Calculated properties

* NbI5 in P-1, at 2 GPa: GLLB-SC calculated band gap 1.0 eV [experiment: NbI5 (phase not stated) at ambient pressure: band gap 1.0 eV]
* Ca3SbBrCl2 in P4/mmm, #123: revTPSS formation energy -1.9 eV/atom
* Zr2I4BrCl in Pm, #6, external pressure of 6 GPa: vdW-DF-C09 density of states within about 0.2 eV of the Fermi level 0.360 states/eV per atom
* PtHfSSe3 in Cm, #8: LAK onset of strong absorption (10 per μm) 1.622 eV, reflectance at 589 nm 38.57 %, refractive index at 589 nm 3.848, extinction coefficient at 589 nm 1.247, refractive index at 193 nm 1.944, extinction coefficient at 193 nm 1.866
* MgHg5S2Te4 in P3m1, +2.4% biaxial strain in the (0001) plane, other dimensions held: DFT (r2SCAN) energy relative to the unstrained cell 10.61 meV/atom, mean in-plane stress, positive in tension 2.119 GPa
* TlBr2I in P6_3/mmc, #194: hybrid DFT (HSE06) volume 51 Å³/atom
* NiPt2Fe in P4/mmm, #123, ε_[100] = -0.5%, uniaxial: DFT-PBEsol density of states within about 0.2 eV of the Fermi level 0.927 states/eV per atom, spin polarisation near the Fermi level -55.13 %, largest spin moment on one atom 3.106 μB, energy relative to the unstrained cell 0.232 meV/atom, uniaxial stress, positive in tension -1.040 GPa
* AlCr in Pm-3m, #221: HSEsol largest spin moment on one atom 3.576 μB